Calculated properties

With optB86b-vdW on r2SCAN geometries, we obtain for Pd migration by the vacancy mechanism in HfC (Fm-3m) (on Hf's site, paired with a vacancy of Hf) (remark: not checked against measurements) an Eb(solute–vacancy), with Eb > 0 for attraction of 2.19 eV.

Calculations on the Li-Li pair (Li(Mg)–Li(Mg)) in MgO (charge -1, spin 1/2, about C2v symmetry, nucleus: Mg with 6 O at 2.04 to 2.13 Å, 2.1 Å from the atom with the most spin, mean of 2 alike) with PBEsol on HSE06 geometries (remark: HSE06, which gave the structure, may spread the hole too far) yield a spin-up minus spin-down electron count in the atom's Voronoi cell of 0.001 electrons.

With RPBE ΔSCF on r2SCAN+rVV10 geometries, we obtain for a Mo atom (in F5Mo; bonded to 5 F, and to O of the surface) of reacted MoF6 (split into F5Mo (on O and W) and F (on W)) on O-covered W(110) (0.50 ML, threefold sites, 2×1) (areal coverage of 0.88 per square nanometer) (remark: not checked against measurements; other products may be lower; less sure for a transition metal in a compound) an EB(Mo 3d5/2) + Φ(adsorbate-free surface) − EB(Mo 3d5/2 of Mo bonded to 6 F in gas-phase MoF6) of -7.74 eV.

Calculations on a Cl atom (in Cl3Hf; bonded to Hf; Cl-Hf 2.35 Å) of reacted HfCl4 (split into Cl3Hf (on Hf and O) and Cl (on Hf)) on bare a-HfO2 surface (areal coverage of 0.84 per square nanometer) with HSE06 ΔSCF on r2SCAN+rVV10 geometries (remark: its lab check passed, but had no case like this; one small patch, and a learned potential made the glass; other products may be lower) yield a Cl 2p3/2 core-level binding energy (CLBE, from the surface's pre-adsorption vacuum level, aligned to one measured peak) of 203.78 eV.

With HSE06 hybrid DFT, we obtain for As on O's site in alpha-quartz GeO2 (P3121) (with the pure elements as reservoirs) (remark: not converged with the cell's size; an unsure finite-size correction; not checked against measurements) a formation energy in the +5 charge state with the Fermi level at the valence band maximum of -6.21 eV.

With r2SCAN+rVV10//rev-vdW-DF2, we obtain for adsorbed SiH3Cl → adsorbed SiH2Cl + adsorbed H on Co/Si-terminated CoSi(100) bearing 3.2 Me-amd ligands per nm² (1.56 nm² cell, Me-amd: N,N'-dimethylacetamidinate) (remark: the same calculation in rev-vdW-DF2 missed its lab check on clean surfaces' barriers; the surface itself rearranges; the layer rearranges into a higher form than its reference, and a lower one may exist; it may split as it lands; the layer has a lower arrangement that the search missed; the slab's lower magnetic state isn't used) an intrinsic activation energy of the surface step, from the adsorbed reactant of 0.20 eV.

With HSE06 hybrid DFT, we obtain for the Sc-vacancy pair (Sc(Si)–V(C)) in 4H-CSi (4H polytype, charge 0, spin 1/2, on the hexagonal site of C and the quasi-cubic site of Si, about Cs symmetry, nucleus: Sc with 4 C at 2.13 to 2.91 Å, part of the defect, 2.84 Å from the atom with the most spin) (remark: transition-metal guests' couplings missed their lab check) an isotropic ⁴⁵Sc hyperfine coupling constant A_iso of 7.55 MHz and an axial ⁴⁵Sc HFC parameter b (A∥ = A_iso + 2b) of 13.2 MHz.

Calculations on the Ge-Te pair (Ge(Si)–Te(Si)) in Si (N↑ − N↓ equivalent to 1 μB at q = +1 and 0 μB at q = 0) with HISS + one-dimensional multiphonon theory with HSE06 coupling (remark: depends on the cell's size; from an extrapolated curve; other routes probably dominate; such values missed their lab check badly, and real capture can be far faster) yield a direct non-radiative multiphonon capture cross-section for electrons at 300 K, defect initially in charge state +1 of 4.4e-15 cm².

With B3LYP-D4/C-PCM, we obtain for Ge–Si bond cleavage in GeH2(SiH3)-SiH3 (a cluster model of SiGe) by HF together with H3O⁺ in aqueous solution (+3 explicit H2O, [etchant] = 1 mol/L, preassociated, dissociative) (remark: this method missed its lab check; ωB97M-V's barriers for Ge and SiGe are far above those from measured etch rates) a ΔG at 25 °C from the lower to the upper of the two points defining the ωB97M-V barrier of 185.3 kJ mol⁻¹.

With r2SCAN meta-GGA, we obtain for interstitially incorporated Re in amorphous Ta39Al14N47 (starting positions at the largest voids, after relaxation, mean over sites) (remark: this method missed its lab check; a learned potential made the glass; some hops end in hardly any well; single hops understate the barrier to diffusion) a lowest single-hop migration barrier of 1.37 eV and a solution energy at the easiest hop's saddle against bulk Re of 3.81 eV.

With LAK on r2SCAN geometries, we obtain for a Ga atom (neighbours O at 1.82, 1.84, 1.84 and 1.87 Å; nearest metal Ga at 3.08 Å; 4.58 Å from the defect) at an O vacancy holding one H (charge 0; as H on metal; the missing O was bonded to 1 In, 1 Ga and 1 Zn; nearest metals In at 1.5 Å, Ga at 1.8 Å, Zn at 2.2 Å, Zn at 3.4 Å and Zn at 3.5 Å) in low-density a-InGaZnO4 model with ρ = 5.24 g·cm⁻³ (remark: not checked against measurements; a learned potential made the glass; the isotropic part lacks core polarization; this form is never the stable one in HSE06) an isotropic hyperfine parameter for ⁶⁹Ga of 77.6 MHz, a smallest-magnitude principal value of the ⁶⁹Ga hyperfine tensor of 73.6 MHz, a principal ⁶⁹Ga hyperfine coupling constant of intermediate magnitude of 74.0 MHz and a ⁶⁹Ga HFC tensor principal value of greatest magnitude of 85.1 MHz.

With LDA on PBEsol geometries, we obtain for randomly distributed Zn_Ru substitutional defects in Ru (P63/mmc, #194) (N_defects/N_sites = 12.0/100) a density of states at the Fermi level of 0.85 states/(eV atom).

Calculations on the aqueous-phase reaction of OH⁻/N(CH3)4⁺ with the low-k OSG model cluster Si(OSiH3)(CH3)2–OSiH3 that breaks the Si–O bond (microsolvated by 3 additional H2O, c(preassociated etchant) = 1 mol/L, associative path) with LC-ωPBE-D3(BJ)/SMD//B3LYP-D4 (remark: this method missed its lab check) yield a Gibbs free energy barrier at 25 °C (largest rise from the reactants or any preceding minimum) of 63.6 kJ mol⁻¹ and a log₁₀(k_TST/s⁻¹) per bond (25 °C, [preassociated etchant] = 1 M) of 1.6.

With r2SCAN meta-GGA, we obtain for an O atom (bonded to 2 In and 1 Ga; to 3 In and 1 Ga without the defect; 3.71 Å from the defect) at interstitial H (charge -1; as a hydroxyl; nearest metals Ga at 2.4 Å, Zn at 2.5 Å, In at 2.6 Å, In at 2.8 Å and In at 2.9 Å) in amorphous In-Ga-Zn oxide (In:Ga:Zn = 3:1:1) (remark: not checked against measurements; a learned potential made the glass; it may ionize in a larger cell; metals trap two of the electrons, and in HSE06 such forms are almost never as stable as charge +1; includes a lasting rearrangement of the glass; without the cell's charged background, about 0.2 eV higher per unit of positive charge; with the core hole its sign may differ) an initial-state O 1s core-level binding energy shift relative to the O average in the defect-free film of 0.06 eV and a ΔEB(O 1s, initial state) with respect to the same site in the defect-free cell of -0.10 eV.

With LAK on r2SCAN geometries, we obtain for an O atom (bonded to 2 In and 2 Zn; 3.56 Å from the defect) at an O vacancy holding two H (charge 0; as two H on metals; the missing O was bonded to 1 In and 3 Zn; nearest metals Zn at 1.9 Å, Zn at 2.0 Å, In at 2.1 Å, Zn at 2.7 Å and Zn at 2.9 Å) in amorphous oxide of In and Zn in the atomic ratio 1:2 (remark: such values missed their lab check; a learned potential made the glass) an oxygen-17 quadrupolar coupling C_Q of -2.23 MHz.

With HSE06 hybrid DFT, we obtain for the polar Pca2₁ phase of HfO2 with 6.25 cat.% Y and H on 3.12% of anion sites (fully relaxed, single Hf30Y2O62H2 SQS) (remark: not checked against measurements) an orientationally averaged ε∞ of 4.40.

Calculations on a C atom (bonded to 2 H, N and C; one of 4 alike) of intact adsorbed Zr(NEtMe)4 on hydroxylated m-ZrO2(-111) at a bridging OH coverage of 4.5 nm⁻² (areal coverage of 0.75 per square nanometer) with PBEsol ΔSCF on r2SCAN+rVV10 geometries (remark: its lab check passed, but had no case like this; a bond of the surface opens) yield a C 1s core-level binding energy (CLBE, from the surface's pre-adsorption vacuum level, aligned to one measured peak) of 289.88 eV.

Calculations on thermal ALD TiSi2 (substrate: C49-TiSi2(021) with a < c < b, termination: Si, pulse order: Ti(C6H6)2, SiH4) (doses: 10 Pa for 2 s then 100 Pa for 10 s, with 5 s purges) with a mean-field microkinetic model on optB88-vdW//rev-vdW-DF2 (worse than guessing on published processes) (remark: this model missed its lab check; growth from the precursor alone may be false; the model has no sink for the precursor's carbon, so any that stays limits growth; no growth of TiSi2, with solid SiC favoured; that may be false, as this functional puts deposition too far uphill; not yet steady) yield a net Si GPC at 400 °C of 0.026 atoms/nm² and a net Ti GPC at 400 °C of 0.013 atoms/nm².

With r2SCAN meta-GGA, we obtain for an H atom (neighbours Zn at 1.57 Å (which has 3 O), Zn at 1.74 Å (3 O); nearest O at 2.23 and 2.72 Å) at an O vacancy with one H 3.2 Å away (charge -1; as H on metal; the missing O was bonded to 1 In, 1 Ga and 2 Zn; the metals nearest to the vacant site are Ga at 1.5 Å, In at 1.9 Å, Zn at 2.2 Å, In at 3.0 Å and In at 3.6 Å) in a-InGaZnO (In:Ga:Zn = 2:1:2) (remark: such values missed their lab check, which had only other elements; a learned potential made the glass; metals trap two of the electrons, and in HSE06 such forms are almost never as stable as charge +1) a quadrupolar coupling C_Q(²H) of 0.066 MHz and an electric-field-gradient (EFG) asymmetry η of 0.58.

With HSE06 hybrid DFT, we obtain for interstitial H near the interface of SiO2 on Si(110) (3.0 Å into the amorphous SiO2 from interface 2, bonded to 1 O at charge +1, bonded to 1 Si at charge -1, Fermi level at the VBM of Si, against H2 molecules) (remark: one site in one model; its depth differs with its charge; not checked against measurements) a formation energy of the defect with charge q = -1 of 3.02 eV.

With r2SCAN+rVV10, we obtain for the etch step *AsH2 + *AsH → *As + AsH3(g) (AsH3 forming from AsH2 and a neighbouring AsH; once the site has reacted with 3 HBr) on pristine GaAs(110) (computational cell spanning 1.35 nm² in the surface plane) (remark: the product's form varies between like surfaces) an outward surface dipole change per cell from before to after the step, with any gas-phase product removed of -0.11 e Å.

Calculations on the reaction MoH2Cp2(g) + 13 O2(g) → Mo(s) + 10 CO2(g) + 6 H2O(g) with CCSD(T) with measured sublimation enthalpies yield a heat of reaction at 298 K (ΔH) of -58.40 eV.

With TASK, we obtain for an O vacancy near the interface of amorphous HfO2 on monolayer WS2 (3.0 Å into the amorphous HfO2 from interface 2, at a site bonded to 4 Hf) (remark: one site in one model; a nearby site is lower; a lower state of another sort isn't counted; a lower structure may be missing; the same calculation in HSE06 missed its lab check) an effective correlation energy U_eff at charge state +1 of 0.17 eV.

With PBE0-D3(BJ) on r2SCAN+rVV10 geometries, we obtain for the reaction Si-C + CH3OH → Si-OCH3 + H-C of one molecule with one Si-C bond in amorphous SiBCN with 8% H (modelled as Si28B24N54C8H10) (at one 1.93 Å bond picked for a low transition state, with the attacked Si bonded to 3 N and 1 C, and the leaving C to 2 B and 2 Si at angles of 95°, 112° and 129° to the bond) (remark: the glass is a bond-switching model; this glass's gap and easiest reactions may be those of defects) a computed zone-centre energy gap of the cell prior to the molecule's arrival of 4.30 eV, a computed supercell band gap at Γ with the unreacted molecule nearby of 4.27 eV, a computed Eg(Γ) at the transition state of 4.23 eV and a computed Γ–Γ gap of the periodic cell in the product configuration of 4.37 eV.

Calculations on Ge replacing Ti in B2Ti (P6/mmm, #191) (Δμi ≤ 0 and vacancy E_f ≥ 0 as the only bounds on the rich limits, no limits from other compounds) with RPBE on r2SCAN geometries (remark: not checked against measurements; may not be converged with the cell's size) yield a dissolution energy of Ge from bulk Ge (Ti-rich) of 6.90 eV and a dissolution energy of Ge from bulk Ge (B-rich) of 3.80 eV.

Calculations on a freestanding 0.48-nm-diameter nanowire oriented along the [110] direction of Al3Zr (I4/mmm, #139) (D023, Al4Zr2 per 6-atom repeat) with r2SCAN meta-GGA (remark: not checked against measurements; magnetic here, unlike the bulk, perhaps spuriously) yield an energy per atom relative to the bulk crystal at 0 K (excess atoms referenced to Zr metal) of 1.688 eV atom⁻¹ and a nominal-area surface energy γ (0 K, excess atoms at the chemical potential of bulk Zr metal) of 1.90 J m⁻².

Calculations on an O atom (bonded to 1 In, 1 Ga and 1 Zn; 3.43 Å from the defect) at an O vacancy (charge 0; the missing O was bonded to 1 In, 1 Ga and 2 Zn; nearest metals In at 1.6 Å, Ga at 1.9 Å, Zn at 2.1 Å, Zn at 2.1 Å and Zn at 3.5 Å) in a-InGaZnO (In:Ga:Zn = 1:3:6) with r2SCAN meta-GGA (remark: such values missed their lab check; a learned potential made the glass) yield an oxygen-17 quadrupolar coupling C_Q of 3.20 MHz and an electric-field-gradient (EFG) asymmetry η of 0.62.

Calculations on the reaction Hf(CH3)2Cp2* → Hf(CH2)(CH3)Cp2* + H* on Si-terminated HfSi(210) (axes b < c < a) with RPBE//rev-vdW-DF2 (remark: this method puts whole depositions too far uphill) yield a ΔrE for separately adsorbed species of 0.45 eV.

With DFT (PBEsol), we obtain for Al0.75Sc0.25N:Hf with compensating cation vacancies, layered hexagonal with the layers fixed flat, cation-site fractions 6.25% Hf and 2.08% vacant (epitaxially strained to the (0001) plane of the wurtzite phase at -2% biaxial strain, single Al32Sc12Hf3N48 SQS) (remark: not checked against measurements) a total energy difference with respect to the wurtzite-phase film of 273.1 meV per formula unit.

With r2SCAN+rVV10//rev-vdW-DF2, we obtain for the formation of Al(CH3)2* and H* from AlH(CH3)2* on the Al/Sc-terminated Al3Sc(111) slab with Br preadsorbed at an areal density of 8.6 nm⁻² (1.16 nm² of surface per periodic cell) (remark: the same calculation in rev-vdW-DF2 missed its lab check on clean surfaces' barriers; the layer rearranges into a higher form than its reference, and a lower one may exist; an adsorbed state may be short-lived; the saddle has no imaginary mode on a rigid slab) a reverse activation barrier from the separately adsorbed products of 0.63 eV.

Calculations on an H that isn't a hydroxyl's at an O vacancy holding one H (charge 0; with one electron trapped on metals) in amorphous In-Ga-Zn oxide (In:Ga:Zn = 1:2:1) with HSE06 on r2SCAN geometries (remark: not checked against measurements; a learned potential made the glass; such forms are almost never the stable ones; some sites may ionize in a larger cell; some sites have a separate and much higher structure than the next lower charge's) yield an average isotropic ¹H HFCC for 21 sites of 43 MHz, a minimum isotropic ¹H hyperfine coupling constant over 21 sites of -3.0 MHz, an A_iso(¹H) (maximum of 21 sites) of 134 MHz, a ¹H isotropic HFCC std. dev. (1σ, 21 sites) of 42 MHz and a ¹H A_iso, averaged over the 5 sites where it is bonded to 1 Ga of 19 MHz.

With r2SCAN with a full core hole, we obtain for an O atom (neighbours Ga at 1.83 Å (which has 4 O), In at 2.10 Å (6 O), In at 2.20 Å (6 O)) in amorphous In-Ga-Zn oxide (In:Ga:Zn = 3:2:1) (defect-free, quenched sample 2, 1 eV broadening, energy scale calibrated to ZnO's measured peak) (remark: such values missed their lab check; a learned potential made the glass) a X-ray absorption onset E_onset at the O K edge (0.25 Mb criterion) of 531.97 eV, a spectral centroid Ec of the oxygen K-edge absorption in the range 528 to 548 eV of 538.14 eV, an O K-edge XAS peak position (1st of 3 peaks) of 534.0 eV, an O K-edge absorption peak energy (2nd of 3 peaks) of 538.2 eV and an O K-edge absorption peak energy (3rd of 3 peaks) of 541.1 eV.